Simulation summary

[r2SCAN] wurtzite AlN, pair made of a C atom occupying a N lattice site and a Sc atom occupying an Al lattice site, net charge +3 e (remark: such values missed their lab check; an unsure alignment): ΔEB(N 1s) w.r.t. perfect bulk (initial-state approx., 1 atom, 2.4 Å from defect center) = 3.73 eV, ΔEB(N 1s) w.r.t. perfect bulk (initial-state approx., 1 atom, 2.7 Å from defect center) = 1.14 eV, N 1s binding energy shift from the defect-free crystal in the initial-state approximation, for one atom 2.9 Å from the defect centre (lower value of 2 site types at this distance) = 1.03 eV, N 1s BE shift vs. defect-free bulk in the initial-state approximation (single atom 2.9 Å from the defect centre, higher-valued of 2 environments at this distance) = 1.38 eV, ΔEB(N 1s) w.r.t. perfect bulk (initial-state approx., 1 atom, 3.0 Å from defect center) = 1.01 eV, ΔEB(N 1s) w.r.t. perfect bulk (initial-state approx., 1 atom, 3.1 Å from defect center) = 1.12 eV
[r2SCAN] wurtzite GaN, pair made of a Ca atom occupying a Ga lattice site and a F atom occupying a N lattice site, net charge -1 e (remark: such values missed their lab check): ΔEB(N 1s) w.r.t. perfect bulk (initial-state approx., 1 atom, 3.5 Å from defect center) = -0.38 eV, ΔEB(N 1s) w.r.t. perfect bulk (initial-state approx., 1 atom, 3.7 Å from defect center) = -0.61 eV
[r2SCAN] hexagonal BN, pair made of a Si atom occupying a B lattice site and a N monovacancy, defect charge +2, lattice constants taken from experiment (remark: such values missed their lab check): initial-state chemical shift of the N 1s binding energy with respect to the defect-free host, averaged over 2 atoms located 2.1 Å from the center of the defect = 1.82 eV, ΔEB(N 1s) w.r.t. perfect bulk (initial-state approx., 1 atom, 2.5 Å from defect center) = 3.47 eV, initial-state chemical shift of the N 1s binding energy with respect to the defect-free host, averaged over 2 atoms located 2.6 Å from the center of the defect = 2.43 eV, initial-state chemical shift of the N 1s binding energy with respect to the defect-free host, averaged over 2 atoms located 3.0 Å from the center of the defect = 2.37 eV